Simulation summary

| Crystal | System | Functional | Remark | Quadrupole coupling C_Q of ¹⁷O [MHz] |
|---|---|---|---|---|
| amorphous InGaZnO4 (cooled at 3 K/ps) | O atom (bonded to 1 In, 1 Ga and 1 Zn; to 2 In, 1 Ga and 1 Zn without the defect; 3.60 Å from the defect) at an O vacancy holding two H (charge +2; as one H on metal and a hydroxyl; the missing O was bonded to 2 In, 1 Ga and 1 Zn; nearest metals Ga at 1.9 Å, Zn at 2.1 Å, In at 2.3 Å, In at 2.5 Å and Zn at 3.3 Å) | HSE06 on r2SCAN geometries | such values missed their lab check; a learned potential made the glass | 4.39 |
| amorphous In-Ga-Zn oxide (In:Ga:Zn = 1:1:2) | O atom (bonded to 1 In and 2 Ga; 3.03 Å from the defect) at an O vacancy holding two H (charge 0; as two H on metals; the missing O was bonded to 1 In, 1 Ga and 2 Zn; nearest metals In at 1.9 Å, Zn at 2.4 Å, Zn at 2.4 Å, Ga at 2.7 Å and Zn at 3.4 Å) | LAK on r2SCAN geometries | such values missed their lab check; a learned potential made the glass; includes a lasting rearrangement of the glass | 5.26 |
| amorphous In-Ga-Zn oxide (In:Ga:Zn = 1:3:6) | O atom (bonded to 1 Ga and 3 Zn at 1.83 to 2.48 Å), defect-free, quenched sample 1 | r2SCAN with semicore states | such values missed their lab check; a learned potential made the glass | 3.76 |
| amorphous ternary oxide containing indium and gallium in a mole ratio of 2 to 1 | O atom (bonded to 4 In; 2.58 Å from the defect) at interstitial H (charge -1; as a hydroxyl; nearest metals In at 2.4 Å, In at 2.5 Å, In at 2.6 Å, Ga at 2.8 Å and In at 3.1 Å) | HSE06 on r2SCAN geometries | such values missed their lab check; a learned potential made the glass; the structure isn't a minimum in HSE06; it may ionize in a larger cell; metals trap two of the electrons, and in HSE06 such forms are almost never as stable as charge +1 | -2.50 |